Calculated properties

Crystal	Space group	Functional	Theoretical density [g cm⁻³]	Decomposition energy (negative if stable) [meV atom⁻¹]	Crystal binding energy relative to isolated atoms [eV atom⁻¹]
CdTl2Br2Cl2	I4/mmm	r²SCAN+rVV10	5.78	32	2.79
Ti5PtBa6O18	P3m1	r2SCAN	6.41	-5	6.22